First-principles data

amorphous InGaZnO₄ (a-InGaZnO₄), O atom (of a hydroxyl; neighbours Zn at 2.01 Å (which has 4 O), Zn at 2.02 Å (5 O), In at 2.17 Å (6 O); H at 1.002 Å; 1.0 Å from the defect) at an O vacancy holding two H (charge +2; as one H on metal and a hydroxyl; the missing O was bonded to 1 In, 1 Ga and 1 Zn; nearest metals Ga at 1.8 Å, In at 2.4 Å, Zn at 2.5 Å, Zn at 3.0 Å and Ga at 3.6 Å) | HSE06 on r²SCAN geometries (remark: such values missed their lab check; a learned potential made the glass) | quadrupole coupling C_Q of ¹⁷O -4.52 MHz | field-gradient asymmetry η 0.30